Computed values

compound & system & theory & remark & result \\
\hline
an O vacancy with added F near the interface of amorphous Al2O3 on amorphous SiO2 & 0.5 Å into the amorphous Al2O3 from interface 2 & HISS & one site in one model; shallow levels aren't counted & lowest-formation-energy charge state with the Fermi level at the valence band edge of amorphous Al$_{2}$O$_{3}$ 1 e; most stable charge state when E$_{F}$ lies at the CBM of a-Al$_{2}$O$_{3}$ -1 e \\
polar orthorhombic (Pca21) ZrO2 with Se on 3.12% of the anion sites & stress-free, Zr32O62Se2 cell, lowest unconstrained path found for polarization reversal in 32 formula units & DFT-LDA & not checked against measurements & transition-state energy for polarization switching, relative to the initial polar state 24.1 meV per formula unit \\
adsorbed Pd monomer at a type-B step (triangular microfacet) on Ru(0001) & - & RPBE & the same calculation in r2SCAN+rVV10 missed its lab check on barriers & activation energy for adatom hopping on the upper terrace 0.174 eV; energy barrier for hops parallel to the step, at its lower edge 0.438 eV; interlayer hopping barrier E$_{a}$, upper step edge → lower terrace 0.470 eV; Ehrlich-Schwoebel (ES) barrier, hopping mechanism, as descent saddle minus terrace saddle 0.309 eV; step-descent barrier by exchange, from the upper step edge 1.132 eV; Ehrlich–Schwoebel barrier for exchange (step-descent saddle energy minus terrace saddle energy) 0.971 eV \\
amorphous Ga-Zn oxide (Ga:Zn = 1:1) & Zn atom (with a share of the trapped electrons; neighbours O at 1.92, 2.06 and 2.10 Å; nearest metal Zn at 2.40 Å; 2.42 Å from the defect) at an O vacancy holding one H (charge -1; as H on metal; the missing O was bonded to 2 Ga and 2 Zn; nearest metals Ga at 1.7 Å, Zn at 2.1 Å, Ga at 2.3 Å, Zn at 2.4 Å and Zn at 2.8 Å) & HSE06 on r2SCAN geometries & such values missed their lab check; a learned potential made the glass; it may ionize in a larger cell; metals trap two of the electrons & ⁶⁷Zn quadrupolar coupling constant C_Q -22.1 MHz; η (EFG) 0.32 \\
GeO$_{2}$ glass & one He atom, at one cell's lowest site, centred 2.9 Å from the nearest atom of the undisturbed glass, closest contact He to O 2.93 Å & PBE0-D3(BJ) on r2SCAN+rVV10 geometries & not checked against measurements; a learned potential made the glass & solution energy (relative to the free gas, negative if bound) -0.02 eV \\
α-cristobalite SiO$_{2}$(101) surface with 4.9 single silanol groups per nm² & band of the torsion of OH bonded to Si (mixed with the bend of OH bonded to In; one mode per cell) at the reacting site before the step In-O-H* + HfCl4 → In-O-HfCl3* + HCl (earlier: InMe3 binds at O-H and loses Me as CH4, then H2O replaces the grafted group's Me with OH, releasing CH4 (twice)), 1.6 nm² cell & rev-vdW-DF2 & not checked against measurements; less sure, as it couples to atoms that were held & IR band intensity per simulation cell (electric field along the surface normal) 9.9 km/mol \\
oxygen vacancy near the a-La$_{2}$O$_{3}$/a-HfO$_{2}$ interface & 0.5 Å into the amorphous HfO2 from interface 1, at a site bonded to 2 Hf + 2 La, Fermi level at the VBM of amorphous La2O3, against O2 molecules & HISS & one site in one model; a lower structure may be missing; not checked against measurements & formation energy (q = +2) -1.66 eV \\
amorphous phase of In-Ga-Zn-O with 1:4:1 cation stoichiometry & Ga atom (bonded to 5 O; 3.25 Å from the defect) at interstitial H (charge -1; as H on metal; nearest metals Ga at 1.6 Å, Ga at 1.8 Å, Zn at 2.8 Å, Ga at 3.1 Å and In at 3.2 Å) & r2SCAN meta-GGA & not checked against measurements; a learned potential made the glass; usually not the lowest form at this charge; without the cell's charged background, about 0.2 eV higher per unit of positive charge; with the core hole its sign may differ & initial-state ΔBE(Ga 1s) vs. the Ga mean in the defect-free film 0.25 eV; initial-state Ga 1s core-level shift (CLS) from the same atom's binding energy in the pristine structure 0.10 eV \\